First-principles data

Formula  Space group  Case  Theory  Remark  Result
Ho2O2(CN2)  No. 164  T = 600 K  DFT-r2SCAN  -  lattice thermal conductivity 4.2 W/(m K); isotopically pure lattice thermal conductivity 4.2 W/(m K); lattice thermal conductivity in 100 nm grains 3.5 W/(m K); lattice thermal diffusivity 1.6 mm²/s; isochoric heat capacity 2.67 MJ/(m³ K); heat capacity weighted anharmonic linewidth percent of frequency 6.1
orthorhombic silicon diphosphide  No. 55  -  r2SCAN+rVV10  -  nearest neighbours (Si–P) 2.24 Å; nearest neighbours (P–P) 2.26 Å
chalcopyrite silver aluminum selenide  -  p-type carriers  r2SCAN with spin–orbit coupling  -  Seebeck coefficient at 600 K (doping 1e+18 per cm³) 735 μV/K; Seebeck coefficient at 600 K (doping 1e+19 per cm³) 537 μV/K; Seebeck coefficient at 600 K (doping 1e+20 per cm³) 344 μV/K; Seebeck coefficient at 600 K (doping 1e+21 per cm³) 168 μV/K
actinium bromide (AcBr3)  No. 176  n-type conduction  HSE06 with spin–orbit coupling  -  Seebeck coefficient at 300 K (doping 1e+18 per cm³) -451 μV/K; Seebeck coefficient at 300 K (doping 1e+19 per cm³) -257 μV/K; Seebeck coefficient at 300 K (doping 1e+20 per cm³) -96 μV/K; Seebeck coefficient at 300 K (doping 1e+21 per cm³) -17 μV/K
YH2Br  No. 164  T = 600 K  r2SCAN+rVV10  -  frequency below which heat is carried (50%) 72 cm-1; frequency below which heat is carried (90%) 181 cm-1
Y5ScN6  No. 12  -  DFT-HSE06  -  electronic permittivity 8.11; refractive index 2.85; birefringence 0.006; reflectance below the gap 0.231; electronic polarisability 28.5 Å³ per formula unit
sillimanite (Al2SiO5)  Pnma  at 600 K  DFT-r2SCAN  -  lattice thermal conductivity 8.9 W/(m K); isotopically pure lattice thermal conductivity 9.0 W/(m K); lattice thermal conductivity in 100 nm grains 6.9 W/(m K); lattice thermal diffusivity 2.6 mm²/s; isochoric heat capacity 3.43 MJ/(m³ K); heat capacity weighted anharmonic linewidth percent of frequency 2.0
SrAg2ZnF8  No. 2  -  r2SCAN and HSE06  -  electronic permittivity 2.71; ionic permittivity 5.23; refractive index 1.65; birefringence 0.238; reflectance below the gap 0.060; electronic polarisability 14.7 Å³ per formula unit
NaSrP  No. 189  p-type carriers  HSE06 with spin–orbit coupling  -  highest power factor over relaxation time (300 K) 10 ×10¹⁰ W/(m K² s); highest power factor over relaxation time (600 K) 29 ×10¹⁰ W/(m K² s); highest power factor over relaxation time (900 K) 45 ×10¹⁰ W/(m K² s)
Zr2O(PO4)2  Cmce  holes  r2SCAN with spin–orbit coupling  -  Seebeck coefficient at 300 K (doping 1e+18 per cm³) 700 μV/K; Seebeck coefficient at 300 K (doping 1e+19 per cm³) 502 μV/K; Seebeck coefficient at 300 K (doping 1e+20 per cm³) 306 μV/K; Seebeck coefficient at 300 K (doping 1e+21 per cm³) 131 μV/K
palladium dioxide (PdO2)  No. 58  -  DFT-HSE06  -  electronic permittivity 12.0; refractive index 3.46; birefringence 0.221; reflectance below the gap 0.304; electronic polarisability 5.88 Å³ per formula unit
RhAsO4  I41md  -  HSE06 with spin–orbit coupling  -  undoped Seebeck coefficient (900 K) -710 μV/K
strontium orthoplumbate (Sr2PbO4)  No. 55  -  DFT-r2SCAN  -  static dielectric constant 14
SrCuScSe2S  No. 63  T = 300 K  DFT-r2SCAN  -  lattice thermal conductivity within one 100 nm grain (a) 3.4 W/(m K); lattice thermal conductivity within one 100 nm grain (b) 1.3 W/(m K); lattice thermal conductivity within one 100 nm grain (c) 2.2 W/(m K)
B1 lead sulfide  -  -  r2SCAN+rVV10  -  rms displacement along one axis at 298 K (Pb) 0.120 Å; rms displacement along one axis at 298 K (S) 0.113 Å
praseodymium orthotantalate (PrTaO4)  No. 14  -  DFT-r2SCAN  -  rms displacement at 298 K (O, a) 0.086 Å; rms displacement at 298 K (O, b) 0.084 Å; rms displacement at 298 K (O, c) 0.078 Å
SrPdTeO6  No. 149  -  DFT-r2SCAN  signs depend on the cell's orientation  Pockels coefficient (r22) -1.22 pm/V; Pockels coefficient (r41) -0.09 pm/V
wurtzite boron phosphide  -  -  DFT-r2SCAN  -  Frohlich binding (hole) 1 meV; Frohlich binding (electron) 1 meV
RuAsTe  P21/c  at 300 K  DFT-r2SCAN  -  lattice thermal conductivity 19 W/(m K); isotopically pure lattice thermal conductivity 20 W/(m K); lattice thermal conductivity in 100 nm grains 10 W/(m K); lattice thermal diffusivity 9.6 mm²/s; isochoric heat capacity 1.94 MJ/(m³ K); heat capacity weighted anharmonic linewidth percent of frequency 0.22
Ba2CuWO6  I4/mmm  at 300 K  DFT-r2SCAN  -  frequency below which heat is carried (50%) 71 cm-1; frequency below which heat is carried (90%) 315 cm-1
Sr2GeAsN  No. 11  -  DFT-r2SCAN  -  mean on site force constant (Sr) 85 N/m; mean on site force constant (Ge) 201 N/m; mean on site force constant (As) 78 N/m; mean on site force constant (N) 155 N/m
Bi3AlO6  No. 36  -  DFT-r2SCAN  -  powder d 5.01 pm/V; largest d with pump and harmonic polarised alike 6.31 pm/V; Miller ratio 0.053 pm/V
Ag2HfTeO6  No. 146  p-type carriers  r2SCAN with spin–orbit coupling  The undoped crystal's own electrons and holes change the coefficient by 10 μV/K or more up to 10¹⁹ per cm³ at 900 K, and the second set's often at heavier doping and lower temperature too. Those values, of which some even have their sign reversed, hang on the gap, and on giving electrons and holes the same relaxation time. r2SCAN usually makes a gap too narrow. HSE06 gives these bands a gap of 2.31 eV  Seebeck coefficient at 900 K (doping 1e+18 per cm³) -12 μV/K; Seebeck coefficient at 900 K (doping 1e+19 per cm³) 640 μV/K; Seebeck coefficient at 900 K (doping 1e+20 per cm³) 462 μV/K; Seebeck coefficient at 900 K (doping 1e+21 per cm³) 263 μV/K
CaCrTeO6  No. 163  -  DFT-r2SCAN  -  highest phonon frequency 744 cm-1; highest longitudinal phonon frequency at gamma 741 cm-1; mean phonon frequency 398 cm-1; Debye temperature of the mean phonon frequency 763 K; widest phonon gap 25 cm-1; zero point energy 73.9 meV/atom
Y3ScO6  No. 206  -  DFT-r2SCAN  -  mean on site force constant (Y) 266 N/m; mean on site force constant (Sc) 203 N/m; mean on site force constant (O) 169 N/m
Pt5Al3  No. 55  -  DFT-r2SCAN  -  rms displacement along one axis at 0 K (Pt) 0.031 Å; rms displacement along one axis at 0 K (Al) 0.051 Å
Ga2ZrI6  No. 148  T = 300 K  r2SCAN+rVV10  -  frequency below which heat is carried (50%) 21 cm-1; frequency below which heat is carried (90%) 62 cm-1
ordered Cd0.75Zn0.25O  No. 65  -  HSE06 with spin–orbit coupling  -  undoped conductivity over relaxation time (600 K) 0.00098 ×10¹⁸ per Ω m s; undoped conductivity over relaxation time (900 K) 0.038 ×10¹⁸ per Ω m s
HfGeS4  No. 36  -  r2SCAN+rVV10 and r2SCAN  signs depend on the cell's orientation  piezoelectric stress coefficient (e15) 0.13 C/m²; piezoelectric stress coefficient (e24) 0.06 C/m²; piezoelectric stress coefficient (e31) -0.11 C/m²; piezoelectric stress coefficient (e32) 0.03 C/m²; piezoelectric stress coefficient (e33) 0.01 C/m²
Si7C  No. 215  T = 300 K  DFT-r2SCAN  -  lattice thermal conductivity 87 W/(m K); isotopically pure lattice thermal conductivity 92 W/(m K); lattice thermal conductivity in 100 nm grains 30 W/(m K); lattice thermal diffusivity 48 mm²/s; isochoric heat capacity 1.81 MJ/(m³ K); heat capacity weighted anharmonic linewidth percent of frequency 0.35
Ag2CuPTe4  No. 82  -  r2SCAN with spin–orbit coupling  The undoped crystal's own electrons and holes change the coefficient by 10 μV/K or more up to 10¹⁹ per cm³ at 300 K, up to 10²⁰ at 600 K and up to 10²⁰ at 900 K, and the second set's often at heavier doping and lower temperature too. Those values hang on the overlap, and on giving electrons and holes the same relaxation time. r2SCAN can close a real gap. HSE06 gives these bands a gap of 0.37 eV  undoped Seebeck coefficient with scattering by density of states (300 K) 10 μV/K; undoped Seebeck coefficient with scattering by density of states (600 K) 16 μV/K; undoped Seebeck coefficient with scattering by density of states (900 K) 23 μV/K
C14H28N2O12Zn  P-1  electrons  HSE06 with spin–orbit coupling  The electrons are so heavy that they may hop rather than move in bands, which the calculation assumes  Seebeck coefficient at 600 K (doping 1e+18 per cm³) -706 μV/K; Seebeck coefficient at 600 K (doping 1e+19 per cm³) -508 μV/K; Seebeck coefficient at 600 K (doping 1e+20 per cm³) -307 μV/K; Seebeck coefficient at 600 K (doping 1e+21 per cm³) -89 μV/K